DFT results

HSE06 at r²SCAN's lattice run on diamond cubic Si (space group Fd-3m), Bi on Si's site next to C on Si's site, charge +1, C3v symmetry, local vibrational mode: the only one, 2-fold degenerate finished: harmonic vibrational frequency (64-site supercell, single k-point) = 657 cm-1
r2SCAN run on monoclinic HfO2 (space group P21/c), interstitial K, in the lowest form on its migration path (remark: a rival form or path lies close; not checked against measurements) finished: min eig(P_ij), elastic dipole tensor, q = +1, E_F − E_VBM = 0 (positive for expansion) = 10.6 eV, middle of the three eigenvalues of the elastic dipole P, charge state q = +1, Fermi level pinned at the VBM, P > 0 for expansion = 21.5 eV, maximum eigenvalue of the elastic dipole tensor P_ij for q = +1 and E_F = E_VBM (positive = expansive) = 22.1 eV
r²SCAN with semicore states run on amorphous In-Ga-Zn oxide (In:Ga:Zn = 1:3:2), O atom (bonded to 3 Ga and 1 Zn at 1.85 to 2.34 Å), defect-free, quenched sample 1 (remark: such values missed their lab check; a learned potential made the glass) finished: ¹⁷O QCC (C_Q) = -3.89 MHz
LDA run on layered hexagonal (held flat) AlN with Dy on 4.17% of the cation sites, stress-free, one quasi-random Al46Dy2N48 cell (remark: not checked against measurements) finished: cell length a = 3.306 Å, c-axis length = 4.156 Å
PBE0-D3(BJ) run on gas-phase reaction SiHMe(OEt)2 + H2O → SiMe(OH)(OEt)2 + H2 finished: molar enthalpy of reaction, Δ_rH_m, at 298 K = -100.7 kJ/mol, ΔrS(298 K, 1 bar) = -24 J/(mol K)
HSE06 on r²SCAN+rVV10 geometries run on heterostructure of GaSe-type monolayer AlS on polar monolayer α-In2Se3, 2×2 on √3×√3 cells, rotated by 30°, the polar layer strained to fit, the polar layer's dipole towards GaSe-type AlS, which lies on its fourfold side (remark: not checked against measurements) finished: valence band maximum relative to the vacuum above (at 0.53 of the way from Γ to K in the supercell's folded zone) = -5.653 eV, layer 1 character of the valence-band maximum (bottom layer = 1) = 100 %, layer 2 character of the valence-band maximum (bottom layer = 1) = 0.00 %, conduction band minimum at the supercell Γ point relative to the vacuum level above = -4.136 eV, share of the CBM partial charge density in layer 1 from the bottom = 97 %, share of the CBM partial charge density in layer 2 from the bottom = 3 %
a mean-field microkinetic model on rev-vdW-DF2 (worse than guessing on published processes) run on thermal atomic layer deposition of NiSi from Ni(CO)4 followed by SiH4 on the mixed Ni/Si-terminated NiSi(111) surface, doses: 10 Pa for 2 s then 100 Pa for 10 s, with 5 s purges (remark: this model missed its lab check; growth from the precursor alone may be false; the model has no sink for the precursor's carbon, so any that stays limits growth; self-limited growth, off the film's composition, with solid SiC favoured) finished: net Ni atom uptake per ALD cycle at 200 °C = 4.2 atoms/nm², net Si atom uptake per ALD cycle at 200 °C = 8.3 atoms/nm²
B2GP-PLYP-D3(BJ)//ωB97X-D3(BJ) run on the gas-phase dissociative ionization e⁻ + RhCl(OH) → Rh(OH)⁺ + Cl + 2 e⁻ (remark: not checked against measurements; a ground state's spin is unsure) finished: thermochemical reaction threshold ΔE(0 K) = 11.85 eV
LDA run on column-ordered B-substituted AlN (16.7% of cations, whole columns along c) in the layered hexagonal structure with the buckling fixed at zero, supercell of Al40B8N48, σ_ij = 0 for all components (remark: not checked against measurements) finished: cell length a = 3.174 Å, c-axis length = 4.152 Å
LAK on r²SCAN geometries run on InGaZnO4 in the amorphous state, O atom (bonded to 1 In, 1 Ga and 1 Zn; to 1 In, 1 Ga and 2 Zn without the defect; 1.72 Å from the defect) at interstitial H (charge +1; as a hydroxyl; nearest metals Zn at 2.2 Å, Zn at 2.4 Å, Zn at 2.7 Å, In at 2.7 Å and In at 2.9 Å) (remark: such values missed their lab check; a learned potential made the glass) finished: ¹⁷O QCC (C_Q) = 2.79 MHz
r2SCAN run on an O vacancy with added 2 Cl near the interface of amorphous HfO2 on amorphous In2O3, 0.6 Å into the amorphous In2O3 from interface 1 (remark: one site in one model; the glass itself may hold the carrier; includes a wider rearrangement of the stack; the same calculation in HSE06 missed its lab check) finished: E_t − E_v (+2/0), a-In2O3 = 0.42 eV
harmonic transition-state theory on r²SCAN+rVV10//rev-vdW-DF2 run on the reaction Al(CH3)3Br* + TaBr4* → Al(CH3)2Br* + Ta(CH3)Br4* on Al-terminated Al3Ta(110) (remark: the same calculation in rev-vdW-DF2 missed its lab check on barriers; only an estimate, as no saddle converged; further bonds break past the saddle) finished: log10 k_fwd (s⁻¹ per site, unit coverages) at 200 °C = -7.9, log10 k_fwd (s⁻¹ per site, unit coverages) at 300 °C = -4.4, log10 k_fwd (s⁻¹ per site, unit coverages) at 400 °C = -1.9, base-10 logarithm of the per-site reverse rate constant in s⁻¹ at 300 °C and unit coverages = -2.9
scalar-relativistic CCSD(T) run on neutral Zr atom interacting with a neutral Ba atom in vacuum, lowest-energy state found, with respect to the isolated atoms (remark: not checked against measurements) finished: pair potential V(r) at r = 0.35 Å = 8521.6 eV, pair potential V(r) at r = 0.4 Å = 5857.9 eV, pair potential V(r) at r = 0.45 Å = 4215.0 eV, pair potential V(r) at r = 0.5 Å = 3134.8 eV, pair potential V(r) at r = 0.6 Å = 1802.9 eV, pair potential V(r) at r = 0.7 Å = 1053.2 eV
a mean-field microkinetic model on rev-vdW-DF2 (worse than guessing on published processes) run on thermal ALD, film: MoSi2, starting surface: tetragonal MoSi2(112), Si-terminated, pulse sequence: MoO2Cl2, Si3H8, doses: 10 Pa for 2 s then 100 Pa for 10 s, with 5 s purges (remark: this model missed its lab check; some by-products' volatility is assumed; saturation is unsure, as dense layers rebuild the surface; no growth of MoSi2, with solid SiO2 favoured; that may be false, as this functional puts deposition too far uphill) finished: net Mo atom uptake per ALD cycle at 300 °C = 0.00 atoms/nm², net Si atom uptake per ALD cycle at 300 °C = 0.00 atoms/nm², net Mo atom uptake per ALD cycle at 400 °C = 0.00 atoms/nm², net Si atom uptake per ALD cycle at 400 °C = 0.00 atoms/nm²
HSE06 ΔSCF run on SiO2/Si(001), Si atom (bonded to 1 O at 1.68 Å and 3 Si at 2.33 to 2.58 Å; 1.4 Å from the defect's centre; 0.7 Å into the Si from the interface) at an O vacancy (charge 0; 0.3 Å into the Si from the interface) in a stack (remark: atoms' shifts narrowly missed their lab check; one small model of the interface; the frozen core made Si's shifts 12% too large in test molecules) finished: Si 2p BE shift vs. the same atom without the defect = -0.67 eV
HISS + transition-state theory with a kT/h prefactor run on normal Si-Si linkage near the interface of Si-lattice-matched strained Si0.75Ge0.25(001) with SiO2, 1.6 Å into the Si0.75Ge0.25 from interface 1, total charge 0, reaction: Si-Si + HCl → Si-Cl + H-Si (remark: one path at one site in one model; more than one step, with one saddle converged; not checked against measurements) finished: common logarithm of the forward rate coefficient in s⁻¹, with zero-point correction, at 125 °C = -6.8, common logarithm of the forward rate coefficient in s⁻¹, with zero-point correction, at 400 °C = 1.5, decadic logarithm of the ZPVE-corrected rate constant of the reverse reaction in s⁻¹ at 125 °C = -0.7, decadic logarithm of the ZPVE-corrected rate constant of the reverse reaction in s⁻¹ at 400 °C = 5.1
r2SCAN run on GaSb (space group F-43m), (111) CTB, rotational twin, free-hole concentration 2×10²⁰ cm⁻³ finished: dilatation normal to the fault plane = 0.028 Å
optB88-vdW//rev-vdW-DF2 run on PH2 adsorbed on Ir(111) (remark: the same calculation in rev-vdW-DF2 missed its lab check) finished: formation energy ΔE_f with respect to gaseous PH3 and H2 = -2.08 eV
RPBE run on interfacial Cu at coincident Ru(0001)/TaN(0001) (WC type, N-terminated), Γ = 1/1.01 atoms/nm², 16:13 interface supercell, twisted by 13.9°, TaN lattice strained 2.2% and 2.2% (remark: the same calculation in r2SCAN missed its lab check; an idealized interface, with no sites tried inside the TaN; the fracture surfaces are metastable) finished: ΔW_sep per solute atom (Rice-Wang), solute on the TaN fracture surface, negative for embrittlement = 0.51 eV
CCSD(T)//ωB97X-D3(BJ) run on H atom elimination from HCS upon gas-phase electron capture to leave the CS⁻ anion (remark: not checked against measurements) finished: thermochemical reaction threshold ΔE(0 K) = 2.07 eV
HSE06 run on substitutional F on the O site in amorphous In-Ga-O (In:Ga = 1:1), on a fourfold-coordinated O site with Ga (1.98, 2.04 Å) and In (2.16, 2.54 Å) neighbors in the defect-free host (remark: a learned potential made the glass; not checked against measurements; one site in one model) finished: O-vacancy filling reaction energy vs. ½F2 (q_empty = 0, q_filled = +1, E_F at CBM, favorable below zero) = -4.89 eV, O-vacancy filling reaction energy vs. ½F2 (q_empty = +2, q_filled = +1, E_F at CBM, favorable below zero) = -5.07 eV
DD-PBE0 on r²SCAN geometries run on additional copper atom in the amorphous As2Se3 matrix, +1 charge state, average over supercells (remark: the same calculation in r2SCAN missed its lab check; a learned potential made the glass; the guest binds to a flaw of the glass in some cells) finished: barrier to diffuse 10 Å from its lowest-energy site = 0.76 eV
ωB97M-V//ωB97X-D3(BJ) run on gas-phase reaction Hf(CH3O)(MeCp)2(CH3) + Si(OH)(NH2)3 → Hf(OSi(NH2)3)(CH3O)(MeCp)(CH3) + MeCpH, second reactant: a molecular model of a silanol on nitride; surface modeled: silicon nitride; MeCpH: 1-methylcyclopentadiene (remark: not checked against measurements) finished: H(products) − H(reactants) at 298 K = -19.2 kJ/mol, ΔG_rxn (100 °C, 1 bar) = -26.1 kJ/mol, ΔG_rxn (200 °C, 1 bar) = -26.7 kJ/mol, ΔG_rxn (300 °C, 1 bar) = -27.0 kJ/mol, ΔG_rxn (400 °C, 1 bar) = -27.0 kJ/mol
r²SCAN with semicore states run on In-Ga-Zn oxide (amorphous, 4:2:3 metal atomic ratio), In atom (bonded to 6 O at 2.12 to 2.31 Å), pristine, quenched model 3 (remark: such values missed their lab check, which had only other elements; a learned potential made the glass) finished: nuclear quadrupole interaction constant C_Q(¹¹⁵In) = 124 MHz